DFT results

## intermetallic AuZn2 (Fm-3m, #225), using the AuAl2 cell parameters
DFT-PBEsol results
average distance from each atom to its closest neighbor: 2.599 Å
mean distance between the zinc site and the 4 closest atoms: 2.599 Å

## Ga5P2As3 (R3m, #160), using the In5P2As3 cell parameters
DFT-PBEsol results
average distance from each atom to its closest neighbor: 2.569 Å
mean distance between the gallium site and the 4 closest atoms: 2.599 Å

## rubidium auride (Pm-3m, #221), using the CsAu cell parameters
DFT (r2SCAN) results
average distance from each atom to its closest neighbor: 3.706 Å
mean distance between the rubidium site and the 8 closest atoms: 3.706 Å

## InS, sheet, +1.5% uniaxial strain along a shortest lattice vector
DFT-PBEsol results
average distance from each atom to its closest neighbor: 2.517 Å
thickness d from the bottommost to the topmost atom: 5.135 Å
shortest center-to-vertex distance in the S coordination polyhedron: 2.517 Å
distance from S to its farthest first-shell neighbor: 2.525 Å
in-plane lateral strain: -0.463 %

## zinc-blende AlP (F-43m), on the lattice of GaP
DFT-PBEsol results
average distance from each atom to its closest neighbor: 2.354 Å
mean distance between the aluminum site and the 4 closest atoms: 2.354 Å

## Mo2HfTiO8 (molybdenum hafnium titanium oxide) (Immm, #71), using the Zr2HfTiO8 cell parameters
DFT-PBEsol results
average distance from each atom to its closest neighbor: 2.036 Å
mean distance between the molybdenum site and the 6 closest atoms: 2.046 Å

## SrNbPS6 (P312, #149), using the SrNbSbS6 cell parameters
DFT (LDA) results
average distance from each atom to its closest neighbor: 2.393 Å
mean distance between the phosphorus site and the 6 closest atoms: 2.288 Å

## CsCu2Br3 (Cmcm), on the lattice of CsCu2I3
DFT-PBE results
average distance from each atom to its closest neighbor: 2.710 Å
mean first-shell distance at the Br site: 2.528 Å

## TiTaO4 (Pnc2), on the lattice of ScTaO4
DFT-PBEsol results
average distance from each atom to its closest neighbor: 1.984 Å
mean distance between the titanium site and the 6 closest atoms: 2.061 Å

## tungstic oxide (Cmcm, #63)
r²SCAN+D3(BJ) results
remark: doubtful
average distance from each atom to its closest neighbor: 1.802 Å

## perovskite-type rubidium niobate (Amm2, #38), uniaxially strained by +2.4% along [001]
DFT-PBEsol results
remark: doubtful
average distance from each atom to its closest neighbor: 2.078 Å
shortest center-to-vertex distance in the O coordination polyhedron: 1.855 Å

## SnCd2Se3 (I4/mmm), +2.4% biaxial strain in the (100) plane, other dimensions held
DFT-PBE results
average distance from each atom to its closest neighbor: 2.909 Å
shortest center-to-vertex distance in the Se coordination polyhedron: 2.879 Å
distance from Se to its farthest first-shell neighbor: 3.031 Å

## BaFBr (P4/nmm, #129), using the BaFCl cell parameters
DFT (r2SCAN) results
average distance from each atom to its closest neighbor: 2.835 Å
mean distance between the bromine site and the 9 closest atoms: 3.328 Å

## Ti4PdPt3Sn4 (P-43m), +4.5% shear strain between [110] and [001]
DFT (r2SCAN) results
average distance from each atom to its closest neighbor: 2.636 Å
shortest center-to-vertex distance in the Ti coordination polyhedron: 2.621 Å
distance from Ti to its farthest first-shell neighbor: 2.765 Å

## Sn2S3Se, sheet, +3% in-plane biaxial strain
DFT-PBEsol results
average distance from each atom to its closest neighbor: 2.620 Å
thickness d from the bottommost to the topmost atom: 3.016 Å
shortest center-to-vertex distance in the Se coordination polyhedron: 2.710 Å
distance from Se to its farthest first-shell neighbor: 2.716 Å

## In4Ga3P6As (Cm, #8), +1.12% shear deformation between [010] and [100]
DFT (r2SCAN) results
average distance from each atom to its closest neighbor: 2.435 Å
shortest center-to-vertex distance in the As coordination polyhedron: 2.456 Å
distance from As to its farthest first-shell neighbor: 2.633 Å

## CaTi4Se8 (calcium titanium selenide) (R-3m, #166), using the CaTi4S8 cell parameters
DFT-PBE results
average distance from each atom to its closest neighbor: 2.523 Å
mean distance between the selenium site and the 3 closest atoms: 2.533 Å

## Nb2Mo2Se5Te3 (Pm, #6), [001] axis strained by +1.6%, remaining dimensions unchanged
PBE+D3(BJ) results
average distance from each atom to its closest neighbor: 2.611 Å
shortest center-to-vertex distance in the Mo coordination polyhedron: 2.543 Å
distance from Mo to its farthest first-shell neighbor: 2.725 Å

## intermetallic Au2AgSn (P-6m2, #187), using the Au2CuSn cell parameters
DFT-PBEsol results
average distance from each atom to its closest neighbor: 2.680 Å
mean distance between the silver site and the 6 closest atoms: 2.672 Å

## ZrVH4 (zirconium vanadium hydride) (C2/m, #12), using the ZrTiH4 cell parameters
DFT-PBE results
average distance from each atom to its closest neighbor: 1.923 Å
mean distance between the vanadium site and the 8 closest atoms: 1.942 Å

## ScIrSi3 (scandium iridium silicide) (I4mm, #107), using the LaIrSi3 cell parameters
DFT-PBEsol results
average distance from each atom to its closest neighbor: 2.498 Å
mean distance between the scandium site and the 17 closest atoms: 3.256 Å

## In3Al2As3Bi2 (Cm, #8), using the In3Al2As3Sb2 cell parameters
DFT-PBE results
average distance from each atom to its closest neighbor: 2.624 Å
mean distance between the bismuth site and the 4 closest atoms: 2.780 Å

## SnSSe, sheet, +1% in-plane biaxial strain
DFT-PBEsol results
average distance from each atom to its closest neighbor: 2.636 Å
thickness d from the bottommost to the topmost atom: 3.036 Å
shortest center-to-vertex distance in the S coordination polyhedron: 2.607 Å
distance from S to its farthest first-shell neighbor: 2.607 Å

## Fe7Pd (Cmmm), +2% uniaxial strain along [100], other dimensions held
DFT-PBE results
average distance from each atom to its closest neighbor: 2.477 Å
shortest center-to-vertex distance in the Pd coordination polyhedron: 2.555 Å
distance from Pd to its farthest first-shell neighbor: 3.025 Å